crystal, space group, case, theory, calculated band gap [eV], expt.
In3NP2, P3m1, -, DFT-PBEsol, 0.0, -
β-cristobalite silicon dioxide, "I-42d, tetragonal", "+2% biaxial strain in (001), no Poisson relaxation", HSE06@PBE, 7.5, "unstrained SiO2 (amorphous, fused silica): band gap = 8.9 eV"